Computed values

Compound; Case; Method; Remark; net Ir growth per cycle at 300 °C [atoms/nm²]; net Ir growth per cycle at 400 °C [atoms/nm²]
ABC-type thermal ALD of Ir on Ir(100) (A = Ir(EtCp)(chd), B = O₃, C = H₂); doses: 10 Pa for 2 s then 100 Pa for 10 s then 100 Pa for 10 s, with 5 s purges, chd: 1,3-cyclohexadiene; a mean-field microkinetic model on r2SCAN+rVV10//rev-vdW-DF2 (worse than guessing on published processes); "this model missed its lab check; the model has no sink for the precursor's carbon, so any that stays limits growth; self-limited growth"; 2.6; 1.8